DFT (PBE) predicts that Mg2SnS3 (magnesium tin sulfide) in Immm has a theoretical Eg of 1.03 eV. SevenNet-0+D3(BJ) (machine-learned potential) gives Ga2TeSe in R3m ((0001)-plane biaxial strain: -2%) a volume of 26.2 Å³ per atom. DFT (PBE) predicts that La2RuVO6 in P4/mmm (at 2.5 GPa) has a spin polarisation in the vicinity of the Fermi level of 65.47 %. PET-OMat-S (machine-learned potential) predicts that NiCoIn intermetallic in P63/mmc has a heat of formation of 0.19 eV per atom. PET-OMAD-S (machine-learned potential) gives lithium arsenide in Fm-3m a lowest q = 0 optical phonon frequency ν_opt (minus sign if imaginary) of 185.7 1/cm. DFT (PBE) predicts that TaNbCN in Pmm2 (under uniaxial strain of +2% in the [010] direction) has a longest center-to-vertex distance in the N coordination polyhedron of 2.284 Å and an avg. transverse strain εT of -0.301 %. DFT (r2SCAN) predicts that LuAP in Imma has a me* of 0.68 m_0. rev-vdW-DF2 gives ScGe2SbTe5 in P3m1 a volume of 29.2 Å³ per atom.